[rev-vdW-DF2] Al(Me-amd)I adsorbed on Al/Cu-terminated θ-CuAl2(101), Me-amd: N,N'-dimethylacetamidinate: d(C–C) in the adsorbate = 1.49 Å, d(Al–I) in the adsorbate = 2.53 Å
[rev-vdW-DF2] Al(N(CH3)2)(Me-amd) adsorbed on Al/Ru-terminated RuAl(110), Me-amd: N,N'-dimethylacetamidinate: d(C–C) in the adsorbate = 1.49 Å